At the harmonic transition-state theory on r2SCAN+rVV10//rev-vdW-DF2 level, the reaction Cu(dmap)2* → Cu(dmap)* + dmap* on Al-terminated θ-CuAl2(001) precovered with 2.7 CH3CH(CH2)CH3 per nm² (1.83 nm² cell, dmap: 1-dimethylamino-2-propoxide) (remark: the same calculation in rev-vdW-DF2 missed its lab check on clean surfaces' barriers; the surface itself rearranges; the layer rearranges into a higher form than its reference, and a lower one may exist; the search may have missed a lower arrangement of the layer; may be too fast, as any rise to the separated fragments isn't counted) shows a log10 k_fwd (s⁻¹) at 200 °C of 11.2, a log10 k_fwd (s⁻¹) at 300 °C of 11.3 and a log10 k_fwd (s⁻¹) at 400 °C of 11.5.
At the harmonic transition-state theory on rev-vdW-DF2 level, the elementary step ZnF2* + * → ZnF* + F* on Pt(111) (remark: this method missed its lab check on barriers) shows a log10 k_fwd (s⁻¹) at 200 °C of 9.2, a log10 k_fwd (s⁻¹) at 300 °C of 9.7, a log10 k_fwd (s⁻¹) at 400 °C of 10.1, a log10(k_rev/s⁻¹) at 300 °C, per site at unit coverages of 11.1 and a log10 of the reactive sticking probability at 300 °C of 0.0.
According to harmonic transition-state theory on rev-vdW-DF2, the reaction Ir(cod)(Cp)* + O* → Ir(cyclo[CCHCHCHCH])(cod)* + OH* on Ir(211) (cod: 1,5-cyclooctadiene) (remark: this method missed its lab check on barriers; an adsorbate's ring lies on the surface, and has nearly left its metal; the barrier may be far too high, as the path may not begin at the reactant's lowest pose) has a log10(kf/s⁻¹) at 200 °C, per site at unit coverages of -2.0, a log10(kf/s⁻¹) at 300 °C, per site at unit coverages of 0.6, a log10(kf/s⁻¹) at 400 °C, per site at unit coverages of 2.4 and a log10(k_rev/s⁻¹) at 300 °C, per site at unit coverages of -10.7.
According to harmonic transition-state theory on rev-vdW-DF2, the reaction H2* + Cl* → HCl* + H* on Al-terminated Al3Ti(110) precovered with 11.4 Cl per nm² (in-plane cell area 1.4 nm²) (remark: this method missed its lab check on clean surfaces' barriers; the surface itself rearranges; an adsorbed state may be short-lived; the layer rearranges into a lower form than its reference; the layer has a lower arrangement that the search missed; the barrier may be far too high, as the path may not begin at the reactant's lowest pose; the layer rearranges into a higher form than its reference, and a lower one may exist; may include a further rebuilding of the surface; a lower path, on which other bonds change too, may exist; a lower path may have been missed) has a log10(kf/s⁻¹) at 200 °C, per site at unit coverages of -17.5, a log10(kf/s⁻¹) at 300 °C, per site at unit coverages of -12.8 and a log10(kf/s⁻¹) at 400 °C, per site at unit coverages of -9.6.
According to harmonic transition-state theory on RPBE//rev-vdW-DF2, the reaction NiCp(NO)* → Ni(cyclo[CCHCHCHCH])(NO)* + H* on Si-terminated NiSi2(111) precovered with 5.2 I per nm² (in-plane cell area 1.15 nm²) (remark: an adsorbed state may be short-lived; may be too fast, as any rise to the separated fragments isn't counted; the reactant is unbound in this method, so this means little) has a log10 k_fwd (s⁻¹) at 200 °C of 2.7, a log10 k_fwd (s⁻¹) at 300 °C of 4.7 and a log10 k_fwd (s⁻¹) at 400 °C of 6.1.
At the harmonic transition-state theory on optB88-vdW//rev-vdW-DF2 level, Nb(CH3)3Cl2(ads) → Nb(CH3)3Cl(ads) + Cl(ads) on NbSi2(10-12) (Si termination, H precoverage 9.8 nm⁻²) (in-plane cell area 1.53 nm²) (remark: the same calculation in rev-vdW-DF2 missed its lab check on clean surfaces' barriers; the layer rearranges into a higher form than its reference, and a lower one may exist; the saddle has no imaginary mode on a rigid slab; the surface itself rearranges; may be too fast, as any rise to the separated fragments isn't counted) shows a log10 k_fwd (s⁻¹) at 200 °C of 8.5, a log10 k_fwd (s⁻¹) at 300 °C of 9.4 and a log10 k_fwd (s⁻¹) at 400 °C of 10.0.
At the harmonic transition-state theory on RPBE//rev-vdW-DF2 level, SiCl2F2(ads) → SiCl2F(ads) + F(ads) on HfSi(210) (Si termination, b < c < a setting) (remark: DFT didn't follow the whole path; the reactant is unbound in this method, so this means little) shows a log10 k_fwd (s⁻¹) at 200 °C of 7.6, a log10 k_fwd (s⁻¹) at 300 °C of 8.4 and a log10 k_fwd (s⁻¹) at 400 °C of 9.0.
At the harmonic transition-state theory on optB88-vdW//rev-vdW-DF2 level, the reaction iPr-amd* → CH3CH(CH3)NC(CH2)NCH(CH3)CH3* + H* on Al/Cu-terminated η2-CuAl(001) (axes b < c < a) (iPr-amd: N,N'-diisopropylacetamidinate) (remark: the same calculation in rev-vdW-DF2 missed its lab check on barriers) shows a log10 k_fwd (s⁻¹) at 200 °C of 0.0, a log10 k_fwd (s⁻¹) at 300 °C of 2.2, a log10 k_fwd (s⁻¹) at 400 °C of 3.8 and a log10(k_rev/s⁻¹) at 300 °C, per site at unit coverages of 4.7.
At the harmonic transition-state theory on rev-vdW-DF2 level, cleavage of Si2Cl6* into SiCl2SiCl3* and Cl* on CoSi(100) with Co/Si termination and 1.9 preadsorbed Cp per nm² (in-plane cell area 1.56 nm²) (remark: this method missed its lab check on clean surfaces' barriers; may be too fast, as any rise to the separated fragments isn't counted) shows a log10 k_fwd (s⁻¹) at 200 °C of 11.6, a log10 k_fwd (s⁻¹) at 300 °C of 11.8, a log10 k_fwd (s⁻¹) at 400 °C of 11.9 and a log10 of the unblocked reaction probability per gas-surface encounter at 300 °C (no blocking by the layer) of 0.0.
At the harmonic transition-state theory on RPBE//rev-vdW-DF2 level, SiCl3I(ads) → SiCl2I(ads) + Cl(ads) on NiSi(010) (Ni/Si termination, b < a < c) (remark: only an estimate, as no saddle converged; the reactant is unbound in this method, so this means little) shows a log10 k_fwd (s⁻¹) at 200 °C of 9.3, a log10 k_fwd (s⁻¹) at 300 °C of 9.8 and a log10 k_fwd (s⁻¹) at 400 °C of 10.2.
At the harmonic transition-state theory on optB88-vdW//rev-vdW-DF2 level, the reaction Rh(CH2CHCH2)(CO)2* → Rh(CO)2* + CH2CHCH2* on Si-terminated MnP-type RhSi(011) (axes b < a < c) precovered with 7.6 I per nm² (in-plane cell area 1.58 nm²) (remark: the same calculation in rev-vdW-DF2 missed its lab check on clean surfaces' barriers; an adsorbed state may be short-lived; the surface itself rearranges; the layer rearranges into a higher form than its reference, and a lower one may exist; only an estimate, as no saddle converged; may be too fast, as any rise to the separated fragments isn't counted) shows a log10 k_fwd (s⁻¹) at 200 °C of -18.0, a log10 k_fwd (s⁻¹) at 300 °C of -13.1 and a log10 k_fwd (s⁻¹) at 400 °C of -9.7.
At the harmonic transition-state theory on RPBE//rev-vdW-DF2 level, the reaction Ni(dmap)2* → Ni(CH3N(CH3)CH2C(CH3)O)(dmap)* + H* on Al/Ni-terminated NiAl(110) precovered with 2.4 CH3 per nm² (1.64 nm² cell, dmap: 1-dimethylamino-2-propoxide) (remark: may be too fast, as any rise to the separated fragments isn't counted; the reactant is unbound in this method, so this means little) shows a log10 k_fwd (s⁻¹) at 200 °C of -2.7, a log10 k_fwd (s⁻¹) at 300 °C of 0.0 and a log10 k_fwd (s⁻¹) at 400 °C of 2.0.
According to harmonic transition-state theory on optB88-vdW//rev-vdW-DF2, the step Ru(acac)3* → Ru(CH3C(O)CHC(CH2)O)(acac)2* + H* on the (0001) face of ruthenium precovered by 13.2 Al atoms per nm² (1.59 nm² cell, acac: acetylacetonate) (remark: the same calculation in rev-vdW-DF2 missed its lab check on clean surfaces' barriers; the surface itself rearranges; the search may have missed a lower arrangement of the layer; may be too fast, as any rise to the separated fragments isn't counted) has a log10 k_fwd (s⁻¹) at 200 °C of 6.4, a log10 k_fwd (s⁻¹) at 300 °C of 7.5, a log10 k_fwd (s⁻¹) at 400 °C of 8.3 and a log10 of the reactive sticking probability at 300 °C of 0.0.
According to harmonic transition-state theory on r2SCAN+rVV10//rev-vdW-DF2, the Al(C2H5)2* + RuCl2(CO)3* → Al(C2H5)2Cl* + RuCl(CO)3* step on the (110) surface of RuAl with mixed Al/Ru termination (remark: the same calculation in rev-vdW-DF2 missed its lab check on barriers; a much lower path may exist; only an estimate, as no saddle converged; the slab's lower magnetic state isn't used) has a log10(kf/s⁻¹) at 200 °C, per site at unit coverages of -2.3, a log10(kf/s⁻¹) at 300 °C, per site at unit coverages of 0.3, a log10(kf/s⁻¹) at 400 °C, per site at unit coverages of 2.1 and a log10(k_rev/s⁻¹) at 300 °C, per site at unit coverages of -7.3.
At the harmonic transition-state theory on optB88-vdW//rev-vdW-DF2 level, the reaction Ti(C6H6)2* → Ti(C6H6)* + C6H6* on Si-terminated C54-TiSi2(111) precovered with 1.7 C6H6 per nm² (in-plane cell area 1.82 nm²) (remark: the same calculation in rev-vdW-DF2 missed its lab check on clean surfaces' barriers; the path may rise further; only an estimate, as no saddle converged; may be too fast, as any rise to the separated fragments isn't counted) shows a log10 k_fwd (s⁻¹) at 200 °C of 4.5, a log10 k_fwd (s⁻¹) at 300 °C of 6.1 and a log10 k_fwd (s⁻¹) at 400 °C of 7.2.
According to harmonic transition-state theory on RPBE//rev-vdW-DF2, the reaction Rh(EtCp)(chd)* → Rh(EtCp)* + chd* on Rh(111) precovered with 5.7 NH per nm² (1.57 nm² cell, chd: 1,3-cyclohexadiene) (remark: the path may rise further; a lower path may have been missed; only an estimate, as no saddle converged; may be too fast, as any rise to the separated fragments isn't counted; the reactant is unbound in this method, so this means little) has a log10 k_fwd (s⁻¹) at 200 °C of -6.1, a log10 k_fwd (s⁻¹) at 300 °C of -2.8 and a log10 k_fwd (s⁻¹) at 400 °C of -0.4.